Calculations on AgCuZnSnTe4 (I-4) with PET-MAD-S 1.6 (machine-learned potential) yield a C44 of 24.84 GPa, a νH of 0.332, a longitudinal acoustic velocity (polycrystalline average) of 3.404 km/s, a transverse acoustic velocity vT in polycrystalline form of 1.708 km/s and a Debye temperature ΘD from the average sound velocity of 182.5 K.